Calculated properties

zero-bias junction of FE ZrO2(001) (Pca2_1) with Ti-terminated TiN(111) on both sides, 8 cation planes thick, rock-salt TiN strained to fit the film, abrupt single-domain model, polarization counted from cubic fluorite, with 1/2 O removed for each outermost cation at its top interface, polarized toward the top interface, at the interface that the polarization points away from by r2SCAN+rVV10 (remark: not checked against measurements) => distance from the film's outermost cations to the electrode's first plane 2.77 Å, buckling of the electrode's first plane 0.15 Å, Bader charge of the nearer half of the electrode 5.93 e/nm², mean Bader charge of the film's outermost O -1.41 e, greatest height of the film's O beyond its outermost cations 1.63 Å
a shorted capacitor of wurtzite Al0.75Y0.25N (0001) between Ni(111) electrodes, 8 cation planes thick, ordered alloy with zigzag chains of the rarer cation, fcc Ni strained to fit the film, abrupt single-domain model, at the interface that the polarization points away from by r2SCAN+rVV10 (remark: not checked against measurements) => distance from the film's outermost cations to the electrode's first plane 2.37 Å, buckling of the electrode's first plane 0.26 Å, Bader charge of the nearer half of the electrode 2.43 e/nm², mean magnetic moment in the electrode's first plane 0.79 μB, mean Bader charge of the film's outermost N -1.97 e, greatest height of the film's N beyond its outermost cations 0.87 Å
a shorted capacitor of polar (Pca21) Hf0.5Zr0.5O2 (001) between W(110) electrodes, 8 cation planes thick, ordered alloy, bcc W strained to fit the film, abrupt single-domain model, polarization counted from cubic fluorite, with Sc in place of all the outermost cations and 1/2 O removed for each outermost cation at its top interface, polarized toward the top interface, at the interface that the polarization points toward by r2SCAN+rVV10 (remark: not checked against measurements; the film became distorted at an interface; the film reconstructed here) => distance from the film's outermost cations to the electrode's first plane 2.67 Å, buckling of the electrode's first plane 0.24 Å, Bader charge of the nearer half of the electrode -0.71 e/nm², mean Bader charge of the film's outermost O -1.28 e, greatest height of the film's O beyond its outermost cations 1.23 Å
FE PbZr0.5Ti0.5O3 (tetragonal, P4mm, (001) orientation) between the Rh-terminated faces of two RhAl(001) electrodes shorted together, 17 cation planes thick, ending in (Zr,Ti)O2, ordered alloy, CsCl-type RhAl strained to fit the film, abrupt single-domain model, at the interface that the polarization points toward by r2SCAN+rVV10 (remark: not checked against measurements; the electrode is strained by up to 5.2%) => distance from the film's outermost cations to the electrode's first plane 1.89 Å, buckling of the electrode's first plane 0.00 Å, Bader charge of the nearer half of the electrode -1.23 e/nm², mean Bader charge of the film's outermost O -1.23 e, greatest height of the film's O beyond its outermost cations -0.31 Å
polar o-phase (Pca21) Hf0.5Zr0.5O2 (111) layer between two grounded Rh (111) contacts, 6 cation planes thick, ordered alloy, fcc Rh strained to fit the film, abrupt single-domain model, polarization counted from cubic fluorite, with 1/2 F added for each outermost cation at its top interface, polarized toward the top interface, at the interface that the polarization points toward by r2SCAN+rVV10 (remark: not checked against measurements; the film became distorted at an interface; the film reconstructed here) => distance from the film's outermost cations to the electrode's first plane 3.10 Å, buckling of the electrode's first plane 0.24 Å, Bader charge of the nearer half of the electrode 1.09 e/nm², mean Bader charge of the film's outermost F -0.76 e, mean Bader charge of the film's outermost O -1.26 e, greatest height of the film's F beyond its outermost cations 1.18 Å